compound; space group; method; result
C5H8Cu2N4; Pna2_1; r²SCAN+rVV10; "electron mass (along c) 0.86 m_e; electron mass (along b) 0.98 m_e; electron mass (along a) 1.2 m_e"
V2CSe2; R-3m; r²SCAN+rVV10; "unscreened plasma energy of free electrons 1.91 eV; least unscreened plasma energy over polarisations 0.73 eV; lowest plasmon 7.94 eV; sunlight absorbed by an opaque piece 52 %; daylight through a 10 nm film 24 %; width of hyperbolic range 0.00 eV"
Nb2Sc2C3; C2/m; r2SCAN meta-GGA; volume 13.7 Å³/atom
TiSc3Li3Te8; R-3m; r²SCAN+rVV10; energy of formation -1.24 eV/atom